Computed values

Compound; Method; Remark; Schottky barrier height for electrons [eV]; Schottky barrier height for holes [eV]
cubic ZrMo2(111)/orthorhombic PbO(100) interface; r²SCAN+rVV10 with HSE06 band edges; this method failed a lab check: a barrier's change between two metals on one substrate; 0.51; 2.39
P63/mmc Cr2AlC(0001) on I4/mmm Ba4Sb2O(101); r²SCAN+rVV10 with HSE06 band edges; this method failed a lab check: a barrier's change between two metals on one substrate; -0.01; 0.96